Computed values

Calculations on Pd1 Se1 in P6_3/mmc with GGA-PBEsol yield an average DOS within approximately ±0.2 eV of the Fermi level of 0.466 states/eV per atom.
With GGA-PBEsol, we obtain for tantalum substituting for hafnium (TaHf) (next to 6 Te) in Hf1 Se1 Te1 in P-6m2 (25% Ta-doped) an average DOS within approximately ±0.4 eV of the Fermi level of 0.540 states/eV per atom.